Simulation summary

A 2D slab of TaWS₄ (+1.5% in-plane uniaxial strain perpendicular to the shortest lattice vector) was studied in PBEsol (remark: without LO-TO splitting), where its highest zone-center phonon equals 396 cm⁻¹. Within MACE-MPA-0 (machine-learned potential), CeNi₄Sn (Cmmm, no. 65) is found to have a volume of 15.6 Å³ per atom.